Calculated properties

- Sr2PbV2O8 (R3m): hybrid DFT (HSE06) calculated lowest direct bandgap 4.93 eV, calculated band gap in the presence of spin-orbit coupling 4.46 eV, calculated SOC-corrected minimum direct gap 4.50 eV
- C11H10AgN3O3 (No. 13): r2SCAN+rVV10 density 2.08 g/cc
- Cl4F2K2Sn (No. 12): r2SCAN+rVV10 number of 3p electrons per potassium atom in filled states 6.0, centroid of the occupied K 3p PDOS (E_VBM = 0) -11.12 eV, number of 5s electrons per tin atom in filled states 0.9, centroid of the occupied Sn 5s PDOS (E_VBM = 0) -7.01 eV, number of 5p electrons per tin atom in filled states 1.0, centroid of the occupied Sn 5p PDOS (E_VBM = 0) -3.44 eV
- Ca2Cu15Ag2 (R-3m): DFT (r2SCAN) average Bader volume per Ca atom 13.0 Å³, average Bader volume per Cu atom 13.9 Å³, average Bader volume per Ag atom 16.7 Å³
- CaRhPd2In4 (R-3m): DFT (r2SCAN) resistivity–mean free path product along the worst axis 28.2 ×10⁻¹⁶ Ω m²
- Ag3Au4Sn (No. 139): DFT (r2SCAN) abs. cross section per particle volume (small sphere in water, 400–700 nm) 23 μm²/μm³, abs. cross section per particle volume (small sphere in water, 700–1350 nm) 2.5 μm²/μm³
- NiPtZn3 (No. 15): DFT (r2SCAN) atomic volume 13 Å³ per atom
- D011 nickel trialuminide: DFT (r2SCAN) average Bader volume per Ni atom 29.8 Å³, average Bader volume per Al atom 9.2 Å³
- AgNa2O4Pd (No. 10): DFT (r2SCAN) net magnetic moment μ 0.0 Bohr magnetons per atom
- BiPt2Te (No. 164): r2SCAN+rVV10 ε″ (interband, 3 eV) 13, ε″ (interband, 5 eV) 7.7
- BiInMoO6 (No. 163): r2SCAN + SOC magnitude of the valence-band spin splitting 0.00 meV, linear spin-splitting coefficient for holes 0.00 eV Å, spin splitting Δ_CB 0.00 meV, spin-splitting strength α in the conduction band 0.00 eV Å
- Ag2Au4Ca3 (No. 12): DFT (r2SCAN) ⟨q_Bader⟩(Ca) 1.45 e, ⟨q_Bader⟩(Ag) -0.34 e, ⟨q_Bader⟩(Au) -0.92 e